Calculated properties

We ran HSE06 ΔSCF on r2SCAN geometries on a hydroxyl's O at interstitial H (charge +1) in amorphous In-Ga-Zn oxide (In:Ga:Zn = 1:2:1) (remark: a learned potential made the glass; some sites include a lasting rearrangement of the glass) and found that its 1σ width of the O 1s core-level shift (CLS) distribution for 32 sites is 0.44 eV.